PbTiO3 in R-3; DFT (r2SCAN); NN Ti–O separation: 1.95 Å; NN Pb–O separation: 2.23 Å
Rb2MgIBr3 in Immm; r²SCAN+rVV10; NN Mg–Br separation: 2.65 Å; NN Mg–I separation: 2.84 Å; NN Rb–Br separation: 3.35 Å
La2Pd2Ga3 in C2/m; DFT (r2SCAN); heat of formation: -0.79 eV per atom
NbRu in Pmma; DFT (r2SCAN); number of 4d electrons per niobium atom in filled states: 4.0; normalized first moment of the occupied Nb 4d projected density of states about E_F: -3.03 eV; number of 4d electrons per ruthenium atom in filled states: 7.2; normalized first moment of the occupied Ru 4d projected density of states about E_F: -3.03 eV
Ba4SrRu3O12 in P6_3mc; hybrid DFT (HSE06); calculated bandgap: 1.71 eV
CsHgScI6 in C2; r²SCAN+rVV10; mean Bader basin volume V_Bader of Cs: 41.5 Å³; mean Bader basin volume V_Bader of Hg: 25.4 Å³; mean Bader basin volume V_Bader of Sc: 11.6 Å³; mean Bader basin volume V_Bader of I: 52.5 Å³
RbK2Tl3I6 in C2/m; r²SCAN+rVV10 shifted to the HSE06 gap; refractive index in the long-wavelength limit: 2.00; high-frequency dielectric constant: 4.01; real refractive index (589 nm): 2.09; long-wavelength refractive-index anisotropy: 0.006; birefringence at a wavelength of 589 nm: 0.009; Abbe no.: 16
Pt3B in P6_322; DFT (r2SCAN) (remark: metallic, and in good metals electrons carry most of the heat); Pugh's ductility index (B/G): 7.41; speed of sound (longitudinal): 4.02 km s⁻¹; shear-wave speed c_s: 1.36 km s⁻¹; mean sound speed: 1.55 km s⁻¹; Debye temperature: 193 K; κ_L,min: 0.66 W/(m K)
Sr2NiMoO6 in Fm-3m; r²SCAN+U; conduction-band density-of-states effective mass: 6.0 m_e; effective conduction band density of states (300 K): 3.7e+20 per cm³; energy separation to the next conduction band of the same spin: 0.07 eV; effective mass (holes): 2.8 m_e; density of states effective mass of holes: 13 m_e; VB effective density of states at 300 K: 1.2e+21 per cm³
PdPt3B2 in Pm; DFT (r2SCAN); V_zz at the Pd nucleus: -5.84 ×10²¹ V/m²; asymmetry parameter η of the Pd EFG tensor: 0.61; absolute value of the nuclear quadrupole coupling constant of palladium: 93.2 MHz; highest pure quadrupole resonance frequency of palladium: 26.3 MHz
CaLa3Bi2 in P-4m2; r²SCAN+rVV10; shear modulus of elasticity: 27.7 GPa; E-modulus: 69.7 GPa; Poisson coefficient: 0.26; density: 7.10 g/cm3; inverse volume compressibility: 47.8 GPa; A_U: 0.78
Ba6PI3Br2 in C2/m; r²SCAN+rVV10; ρλ figure of merit along the worst transport axis: 34.8 ×10⁻¹⁶ Ω m²
Cu3ZnNi4O12 in Im-3; r²SCAN+U; highest pure quadrupole resonance frequency of oxygen: 2.64 MHz
ErIrGe in Pnma; DFT (r2SCAN); C11: 236 GPa; C12: 75.3 GPa; C13: 113 GPa; C22: 253 GPa; C23: 138 GPa; C33: 235 GPa
Sr3Ag4In2 in C2/m; DFT (r2SCAN); R at λ = 450 nm: 65 %; R at λ = 550 nm: 68 %; R at λ = 633 nm: 64 %; R at λ = 650 nm: 64 %
Ca3Si4 in Immm; DFT (r2SCAN); unscreened free-electron (Drude) plasma energy: 3.53 eV; lowest principal unscreened plasma frequency: 2.76 eV; lowest plasmon frequency: 13.62 eV; fraction of incident sunlight absorbed by an opaque specimen: 56 %; visible light transmittance of a 10 nm film: 55 %; width of the hyperbolic frequency range: 0.00 eV